{"compound": "InGaZnO4 (amorphous, 6.9 surface OH per nm²)", "system": "O atom (in CO; bonded to C, and to Zn of the surface) of reacted CO (turned into CHO2 (with OH from the slab, on In and Zn)), areal coverage of 0.86 per square nanometer", "method": "PBEsol ΔSCF on r²SCAN+rVV10 geometries", "remark": "its lab check passed, but had no case like this; one small patch, and a learned potential made the glass; the surface is metastable, as it has a lower form; other products may be lower", "O 1s XPS peak position on a binding-energy scale zeroed at the adsorbate-free surface's vacuum level and calibrated with one measured line [eV]": 537.25, "O 1s chemical shift referenced to the substrate's own O 1s line [eV]": 2.60}
{"compound": "clean (001)-oriented monoclinic HfO2 surface", "system": "surface O atom (bonded to H and Hf; 0.5 Å above the adsorbate-free surface's top heavy atom) beside reacted EtOH (split into C2H5O (on Hf) and H (on O)), areal coverage of 0.95 per square nanometer", "method": "PBEsol ΔSCF on r²SCAN+rVV10 geometries", "remark": "its lab check passed, but had no case like this; the surface is metastable, as it has a lower form; other products may be lower", "O 1s XPS peak position on a binding-energy scale zeroed at the adsorbate-free surface's vacuum level and calibrated with one measured line [eV]": 536.71, "O 1s chemical shift referenced to the substrate's own O 1s line [eV]": 0.53}
{"compound": "Al2O3 (amorphous, 7.2 surface F per nm²)", "system": "surface O atom (bonded to O and 3 Al; 3.6 Å below the adsorbate-free surface's top heavy atom) beside reacted XeF2 (split into Xe (with no bond to the surface) and 2 × F (on Al)), areal coverage of 0.90 per square nanometer", "method": "r²SCAN ΔSCF on r²SCAN+rVV10 geometries", "remark": "its lab check passed, but had no case like this; one small patch, and a learned potential made the glass; the surface is metastable, as it has a lower form; other products may be lower; less sure, as electrons probably drifted into a level that the hole pulls down", "O 1s XPS peak position on a binding-energy scale zeroed at the adsorbate-free surface's vacuum level and calibrated with one measured line [eV]": 539.33, "O 1s chemical shift referenced to the substrate's own O 1s line [eV]": 1.61, "final-state contribution to the O 1s core-level shift relative to the substrate peak [eV]": -0.65}
{"compound": "O(2×1)/Mo(110) with threefold-hollow adsorption at θ_O = 0.5", "system": "O atom (bonded to C) of intact adsorbed tricarbonyl(1,3-cyclohexadiene)ruthenium, areal coverage of 0.89 per square nanometer", "method": "RPBE ΔSCF on r²SCAN+rVV10 geometries", "remark": "its lab check passed, but had no case like this; at best metastable, as a reacted form is lower", "BE(O 1s) relative to the Fermi edge with single-line experimental calibration [eV]": 532.87}
{"compound": "α-cristobalite SiO2(101) with 4.9 single silanols per nm²", "system": "surface O atom (bonded to Si, and to Al of the adsorbate; 0.3 Å below the adsorbate-free surface's top heavy atom) beside the adsorbed product of the step O-SiMe3* + AlMe3 → O-AlMe2* + SiMe4 (earlier: SiMe3(NMe2) binds at O-H and loses NMe2 as HNMe2), coverage 0.61 per nm²", "method": "HSE06 ΔSCF on r²SCAN+rVV10 geometries", "remark": "its lab check passed, but had no case like this; the product may have lower forms", "O 1s XPS peak position on a binding-energy scale zeroed at the adsorbate-free surface's vacuum level and calibrated with one measured line [eV]": 536.58, "O 1s chemical shift referenced to the substrate's own O 1s line [eV]": -1.37}
{"compound": "Ir(111) surface with a 1/4 ML (2×2) oxygen overlayer in fcc hollow sites", "system": "surface O atom (bonded to Ir, and to Mo of the adsorbate; 0.8 Å above the adsorbate-free surface's top heavy atom) beside intact adsorbed MoO2Cl2, areal coverage of 0.98 per square nanometer", "method": "PBEsol ΔSCF on r²SCAN+rVV10 geometries", "remark": "its lab check passed, but had no case like this; a bond of the surface opens", "BE(O 1s) relative to the Fermi edge with single-line experimental calibration [eV]": 530.02}
{"compound": "0.25 ML O(hcp)/Ru(0001)-(2×2)", "system": "surface O atom (bonded to 3 Ru, and to Zr of the adsorbate; 0.1 Å above the adsorbate-free surface's top heavy atom) beside intact adsorbed Zr(NMe2)4, areal coverage of 0.99 per square nanometer", "method": "PBEsol ΔSCF on r²SCAN+rVV10 geometries", "remark": "its lab check passed, but had no case like this", "BE(O 1s) relative to the Fermi edge with single-line experimental calibration [eV]": 530.72}
{"compound": "amorphous Al2O3 layer between (001)-oriented TiN electrodes", "system": "O atom (bonded to 3 Al at 1.76 to 1.92 Å; 4.1 Å into the amorphous Al2O3 from the electrode's outer plane) in a stack", "method": "LAK ΔSCF on r²SCAN geometries", "remark": "atoms' shifts narrowly missed their lab check; one small model of the interface; the stack has a lower, rebuilt form; the oxide's binding energies are probably too high", "O 1s XPS peak position in binding energy (E_F = 0, calibrated to one measured peak) [eV]": 532.37}